Si4Ge3C (P-43m), neutral C vacancy, 32-atom cell, from the pure elements
functional: optB88-vdW
remark: doubtful: it includes the strain energy of another functional's geometry
ΔE_f: -0.2 eV

monoclinic HfZrGe2O8 (C2, #5), neutral vacant Ge site (VGe) (site 2 of 2), pure-element reservoirs, 24-atom supercell
functional: GGA-PBEsol
remark: doubtful: it relaxed to a cell whose proportions differ from the given one's by over 8%
ΔE_f: 11.3 eV

trigonal CdSn2Te3 (P-3m1, #164), neutral Te antisite on the Cd site (TeCd), pure-element reservoirs, 24-atom supercell
functional: GGA-PBEsol
remark: doubtful
ΔE_f: 1.1 eV

WMoS2Te2 (P3m1), neutral Mo vacancy, 24-atom cell, from the pure elements
functional: MACE-MPA-0 (machine-learned potential)
remark: doubtful: it includes the strain energy of another functional's geometry
ΔE_f: 2.7 eV

Zn4SnSiO8 (I-4), neutral O vacancy (next to 1 Si), 28-atom cell, from the pure elements
functional: GGA-PBE
remark: doubtful: it includes the strain energy of another functional's geometry
ΔE_f: 4.7 eV

monoclinic GeSi4C4Sn (Cm, #8), neutral vacant C site (VC) (site 1 of 4), pure-element reservoirs, 30-atom supercell
functional: r²SCAN
ΔE_f: 1.4 eV

TaWMoP3 (P3m1), neutral Ta interstitial, 24-atom cell, from the pure elements
functional: SCAN
remark: doubtful: it includes the strain energy of another functional's geometry
ΔE_f: 6.5 eV

zincblende SiC, neutral vacant Si site (VSi), 32-atom supercell, Si-rich conditions
functional: SevenNet-0 (machine-learned potential)
ΔE_f: 7.8 eV

Mo2SSe3 (P3m1), neutral S vacancy, under -1% of biaxial strain in the (0001) plane, 24-atom cell, from the pure elements
functional: MACE-MPA-0 (machine-learned potential)
remark: doubtful: it includes the strain energy of another functional's geometry
ΔE_f: 2.5 eV

1T-HfS2 (P-3m1), neutral Li interstitial, under -1% of biaxial strain in the (0001) plane, 27-atom cell, Hf-rich
functional: PBE+D3(BJ)
ΔE_f: -1.9 eV

WMoN2 (P3m1), neutral W vacancy (site 1 of 2), 32-atom cell, from the pure elements
functional: GGA-PBEsol
ΔE_f: 0.3 eV

spinel Sn3N4 (Fd-3m, #227), neutral vacant Sn site (VSn) (6-fold site), 28-atom supercell, Sn-rich conditions
functional: WC
remark: doubtful: it includes the strain energy of another functional's geometry
ΔE_f: 7.6 eV

rhombohedral Co4GeSi3 (R3, #146), neutral Si antisite on the Co site (SiCo) (next to 6 Co, 1 Ge and 6 Si), pure-element reservoirs, 32-atom supercell
functional: DFT-LDA
remark: doubtful: it includes the strain energy of another functional's geometry
ΔE_f: 3.0 eV

monoclinic Cd4ZnS2Te3 (Cm, #8), neutral vacant Cd site (VCd) (next to 1 S and 3 Te), pure-element reservoirs, 30-atom supercell
functional: optB86b-vdW
remark: doubtful: it includes the strain energy of another functional's geometry
ΔE_f: 2.2 eV

cubic K4I3Cl (Pm-3m, #221), neutral K interstitial (K_i), pure-element reservoirs, 32-atom supercell
functional: GGA-PBE
remark: doubtful
ΔE_f: 1.3 eV

stishovite (SiO2), neutral vacant Si site (VSi), 24-atom supercell, O-rich conditions
functional: GGA-PBEsol
ΔE_f: 5.7 eV